Computed values

Crystal  Symmetry  Theory  Average volume per atom [Å³ per atom]
BiRbS<sub>2</sub>  No. 15  r²SCAN  33.6